{"formula": "RbBa₂O₆At", "sg": "R-3, #148", "xc": "DFT-r2SCAN", "cell volume per atom [Å³ per atom]": 18.4}
{"formula": "TiNbAgAl5", "sg": "P4/mmm", "xc": "BEEF-vdW", "formation energy per atom [eV/atom]": -0.20}
{"formula": "Zr₂Pt₂SnSi", "sg": "R3m, #160", "xc": "PET-OMat-S (machine-learned potential)", "formation energy per atom [eV/atom]": -1.02}
{"formula": "MgAl₂SnO₆", "sg": "R3, #146", "case": "+1% biaxial strain in the (0001) plane", "xc": "DFT-r2SCAN", "lowest optical-branch frequency at the BZ center (negative for an imaginary mode) [1/cm]": 221.1, "average ε∞": 3.426, "mean long-wavelength refractive index": 1.851, "linear birefringence (e-ray index minus o-ray index)": -0.045}